DFT results

the hafnium zirconate (1 1 0) surface [I4₁/a, tetragonal] (7.1 Å slab) was studied in HSE03, where its calculated minimum vertical band gap equals 5.002 eV.
the Au₃Bi (1 0 0) surface [Pmmn, orthorhombic] (11.6 Å slab) was studied in PBE+D4, where its calculated E_g equals 0.00 eV.
Within revPBE, a (001) film of AuGa (about 10 Å thick) is found to have an electronic density of states near the Fermi level (within about 0.2 eV) of 0.475 states/eV per atom.
double perovskite Ba₂CaMoO₆ was studied in GGA-PBE (remark: doubtful), where its hole effective mass m_h* harmonically averaged over directions equals 1.879 m_e.
Within DFT-LDA, CdMgO₃Zn [P1, triclinic] is found to have a calculated E_g of 0.98 eV.
the AgCuSn (0 0 1) surface [I4/mmm, tetragonal] (12.8 Å slab) was studied in r²SCAN, where its work function equals 4.36 eV.
Within r²SCAN, Sb substituting for Ta in Hf3TaSe7Te [P3m1] (1 in 4) (remark: doubtful: it includes the strain energy of another functional's geometry) is found to have a ΔE_sub of 1.27 eV.
Within rev-vdW-DF2, a two-dimensional structure of magnesium dichloride [Pmma, orthorhombic] (2 ML) is found to have an energy of cleavage of 0.21 J/m2.
the L12 FeNi₃ (1 1 1) surface (8.1 Å slab) was studied in GGA-PBE (remark: doubtful: it includes the strain energy of another functional's geometry), where its surface energy γ equals 1.98 J/m2.
the C₂K₂Pt (11-20) surface [P-3m1, trigonal] (10.2 Å slab) was studied in r²SCAN, where its calculated minimum vertical band gap equals 0.738 eV.
Within PBE+D3, Ga4SeS2Te3 [Cm] (remark: doubtful: it includes the strain energy of another functional's geometry) is found to have a ΔH_mix relative to Ga₄Se₃Te₃ (Cm) and Ga₄S₃Te₃ (Cm) of 23.5 meV per atom.
Within PBE0@PBE, a two-dimensional structure of As₄S₃Se₃ [Cm, monoclinic] (1-layer) (remark: doubtful) is found to have an EA of 3.60 eV.
Within HSE, Cl₈HfTi [P2, monoclinic] is found to have a calculated E_g of 3.63 eV.
The (100) surface of Y2Si3N4O3 [P-421m] (11.4 Å film) was studied in r²SCAN, where its EA equals 2.69 eV.
Within GGA-PBEsol, Pb substituting for In in Sc3In2N5 [C2/m] (1 in 6) (remark: doubtful: it includes the strain energy of another functional's geometry) is found to have a ΔE_sub of 2.35 eV.
the BCoFe (1 1 0) surface [Fmmm, orthorhombic] (7.1 Å slab) was studied in r²SCAN (remark: doubtful: it includes the strain energy of another functional's geometry), where its surface energy γ equals 2.62 J/m2.